Computed values

At the binary-encounter-Bethe (BEB) theory on G0W0 levels//ωB97X-D3(BJ) level, gaseous InCl2(NiPr2) (name: dichloro(diisopropylamido)indium) (remark: not checked against measurements) shows an electron-impact ionization rate constant (Maxwellian EEDF, T_e = 2 eV) of 6.8e-16 m³/s, an electron-impact ionization rate constant (Maxwellian EEDF, T_e = 3 eV) of 5.7e-15 m³/s, an electron-impact ionization rate constant (Maxwellian EEDF, T_e = 5 eV) of 3.9e-14 m³/s and an electron-impact ionization rate constant (Maxwellian EEDF, T_e = 10 eV) of 2.1e-13 m³/s.